DFT results

Within RPBE//rev-vdW-DF2, Ru(EtCp)2 adsorbed on Ru(10-15) precovered with 11.8 H per nm² (slab area 1.69 × 10⁻¹⁴ cm² per cell) (remark: the same calculation in rev-vdW-DF2 missed its lab check on clean surfaces; an adsorbate's ring lies on the surface, and has nearly left its metal; an adsorbed state may be short-lived) is found to have an E_ads (negative if bound) of 1.53 eV and a shift in adsorption energy vs. the clean surface (positive if weaker) of 1.24 eV.